Computed values

Compound & Case & Functional & Remark & Length of the breaking Si-Cl bond in the transition state [Å] & net charge on the adsorbate at the saddle point (Bader partitioning) [e] & ZPE difference between transition state and initial state [eV] \\
\hline
SiH$_{3}$Cl* → SiH$_{3}$* + Cl* elementary reaction on Si-terminated Mo$_{3}$Si ((110) facet) with an Cl precoverage of 8.9 per nm² & slab cell with a surface area of 1.35 nm² & rev-vdW-DF2 & the saddle has no imaginary mode on a rigid slab; the layer rearranges into a higher form than its reference, and a lower one may exist; DFT didn't follow the whole path & 2.91 & -0.49 & 0.02 \\